{"formula": "VAlO3", "sg": "P21/m", "case": "(010) facet, t_film = 12.2 Å", "xc": "r2SCAN+D3(BJ)-ATM", "remark": "not the ground state", "net moment [μB/atom]": 0.4}